Simulation summary

Task: estimate the r2SCAN+rVV10 result for an isolated W adatom on Mo(110) with 25% Sn in the top layer (remark: the added element's arrangement is assumed).
Answer: adatom–surface-atom exchange energy -2.075 eV